Simulation summary

tetragonal MgPd2Cu (space group I4/mmm)
functional: r2SCAN
net magnetization: 0.00 μ_B/atom

orthorhombic KAuSe (space group Cmcm)
functional: HSE06
ε(0): 11.0

trigonal PbSO4 (space group P3_221)
functional: HSE06
calculated energy band gap: 6.04 eV

orthorhombic ThRuSi2 (space group Cmcm)
functional: PBEsol
volume: 18.3 A^3/atom

rhombohedral BaSi2 (space group R-3m)
functional: r2SCAN
net magnetization: 0.00 μ_B/atom

Ca2AgPCl2 (space group P63/mmc)
functional: r²SCAN+rVV10
volume: 24.5 A^3/atom

tetragonal BaMg2Ag4Si2 (space group P4/mmm)
functional: r2SCAN
net magnetization: 0.00 μ_B/atom

trigonal ZrSeS (space group P3m1)
functional: DD-RSH-CAM with spin-orbit coupling
calculated Eg^dir − Eg (DD-RSH-CAM): 0.88 eV

monoclinic CsCrSnSe4 (space group Pm)
functional: r²SCAN+rVV10
electron effective mass m*: 0.59 mₑ

tetragonal Zr2Cu (space group I4/mmm)
functional: r2SCAN
bulk elastic modulus: 114 GPa

trigonal Li2CaO2 (space group P-3m1)
functional: HSE06+D3
volume: 9.9 A^3/atom

tetragonal CsBS2 (space group I4/mcm)
functional: r²SCAN+rVV10
theoretical density: 2.70 g/cm^3
energy relative to competing phases: 64 meV atom⁻¹
cohesive energy per atom: 4.28 eV/atom

tetragonal ZrGeO4 (space group I4_1/a)
functional: r²SCAN+rVV10
theoretical density: 6.06 g/cm^3
energy relative to competing phases: -15 meV atom⁻¹
cohesive energy per atom: 6.45 eV/atom

AuI2Cl (space group P-421m)
functional: LDA
volume: 30.6 A^3/atom

rhombohedral RbNbBr3Cl3 (space group R3)
functional: HSE06
calculated lowest direct bandgap: 2.63 eV

CaFeAgAs2 (space group P21/c)
functional: HSE06
net magnetization: 0.00 μ_B/atom

Gd2SnS2Br4 (space group P-3m1)
functional: r²SCAN+rVV10
net magnetization: 0.00 μ_B/atom

NaAlF4 (space group P21/c)
functional: r2SCAN
enthalpy of formation: -3.60 eV/atom

tetragonal SrPt2Al2 (space group I4/mmm)
functional: r2SCAN
flat-surface solar absorptance: 30 %
LSPR quality factor −ε′/ε″ (λ = 633 nm): 1.10
power reflection coefficient at 633 nm: 74 %
light transmittance τv of a layer of thickness 10 nm under daylight illumination: 35 %
variation of reflectance R with polarisation at 633 nm: 6 points
mean imaginary relative permittivity ε″ due to interband transitions in the 800–2500 nm range: 33.3

AlB2-type TiB2
functional: r²SCAN+rVV10
enthalpy of formation: -1.13 eV/atom
measured: formation enthalpy = -323.8 kJ/mol (298 K)

hexagonal CaGa2N2 (space group P6_3/mmc)
functional: HSE06
assured HSE06 complexity factor for holes: 2.4
assured hole DOS mass mdh calculated with the HSE06 hybrid functional: 0.72 mₑ
minimum direct CB1–CB2 splitting near the CBM (HSE06, up to 5 eV): 1.13 eV
larger of the average electron and hole effective masses in HSE06: 0.41 mₑ

rhombohedral NaInI2 (space group R-3m)
functional: r²SCAN+rVV10
volume: 37.0 A^3/atom

cubic ThPtBi (space group F-43m)
functional: PBEsol
calculated energy band gap: 0.00 eV

LiMg2AlTe4 (space group I-4)
functional: DD-r²SCANH with spin-orbit coupling
DD-r²SCANH direct–fundamental gap difference Eg,dir − Eg: 0.00 eV

hexagonal NaNbTeS (space group P6_3mc)
functional: r2SCAN
volume: 21.5 A^3/atom

trigonal Li5CuIn3 (space group P3m1)
functional: r2SCAN
flat-surface solar absorptance: 35 %
LSPR quality factor −ε′/ε″ (λ = 300 nm): 1.02
power reflection coefficient at 300 nm: 64 %
light transmittance τv of a layer of thickness 10 nm under daylight illumination: 55 %
variation of reflectance R with polarisation at 300 nm: 4 points
second-largest principal plasma energy ħω_p as a fraction of the largest: 1

Li3AgH2 (space group P-3m1)
functional: r2SCAN
transparency bandwidth above the lowest plasmon energy: 0.09 eV
spectral bandwidth of optical hyperbolicity: 1.77 eV
C*: 18
CIELAB lightness: 79
a*: -7
b*: 16

tetragonal Na4Li2PbO5 (space group I4mm)
functional: r²SCAN+rVV10
net magnetization: 0.00 μ_B/atom

tetragonal BaAg2GeS4 (space group I-42m)
functional: r2SCAN
high-frequency dielectric constant ε∞ (r2SCAN): 6.10

BSb (space group F-43m)
functional: r2SCAN
remark: without LO-TO splitting
highest-frequency Γ mode without LO–TO splitting: 599 cm^-1

LaAgCd (space group P-6m2), wavelength: 633, thickness: 10
functional: r²SCAN, from the optical spectrum
free-carrier plasma frequency ωp: 3.96 eV

MgMnBr6 (space group R-3)
functional: r²SCAN+rVV10
largest site-resolved magnetic moment: 3.20 μB
saturation magnetisation μ_0M_s: 0.17 T
energy of the lowest non-ferromagnetic order relative to the ferromagnetic state: 3 meV per magnetic atom